LaMgSn2 [I-42m] / r²SCAN / La 5d contribution to N(EF) in states per eV per La atom: 0.19 / La 4f contribution to N(EF) in states per eV per La atom: 0.040 / Sn 5s contribution to N(EF) in states per eV per Sn atom: 0.013 / Sn 5p contribution to N(EF) in states per eV per Sn atom: 0.16
Cu3SeS [P63mc] / r²SCAN / Cu 3d contribution to N(EF) in states per eV per Cu atom: 0.45 / Se 4p contribution to N(EF) in states per eV per Se atom: 0.67 / S 3p contribution to N(EF) in states per eV per S atom: 0.69
K3LaTh2Te6 [C2/m] / r2SCAN+rVV10 / La 5d contribution to N(EF) in states per eV per La atom: 1.45 / La 4f contribution to N(EF) in states per eV per La atom: 0.14 / Th 6d contribution to N(EF) in states per eV per Th atom: 1.57 / Th 5f contribution to N(EF) in states per eV per Th atom: 0.50 / Te 5s contribution to N(EF) in states per eV per Te atom: 0.004 / Te 5p contribution to N(EF) in states per eV per Te atom: 0.10
YSbOSe2 [P4/nmm] / r2SCAN+rVV10 / Y 4d contribution to N(EF) in states per eV per Y atom: 0.001 / Sb 5s contribution to N(EF) in states per eV per Sb atom: 0.003 / Sb 5p contribution to N(EF) in states per eV per Sb atom: 0.030 / O 2p contribution to N(EF) in states per eV per O atom: 0.00 / Se 4p contribution to N(EF) in states per eV per Se atom: 0.006
TaVW4 [P4/mmm] / r²SCAN / Ta 5d contribution to N(EF) in states per eV per Ta atom: 0.30 / V 3d contribution to N(EF) in states per eV per V atom: 0.48 / W 5d contribution to N(EF) in states per eV per W atom: 0.26
La3RuPt [Pnma] / r²SCAN / La 5d contribution to N(EF) in states per eV per La atom: 0.71 / La 4f contribution to N(EF) in states per eV per La atom: 0.068 / Ru 4d contribution to N(EF) in states per eV per Ru atom: 0.31 / Pt 5d contribution to N(EF) in states per eV per Pt atom: 0.14
Ba2AgZn [P4/mmm] / r²SCAN / Ba 5d contribution to N(EF) in states per eV per Ba atom: 1.21 / Ag 4d contribution to N(EF) in states per eV per Ag atom: 0.042 / Zn 3d contribution to N(EF) in states per eV per Zn atom: 0.007
K3Tl3RuO8 [C2/m] / r²SCAN / Tl 6s contribution to N(EF) in states per eV per Tl atom: 0.072 / Tl 6p contribution to N(EF) in states per eV per Tl atom: 0.014 / Ru 4d contribution to N(EF) in states per eV per Ru atom: 0.82 / O 2p contribution to N(EF) in states per eV per O atom: 0.056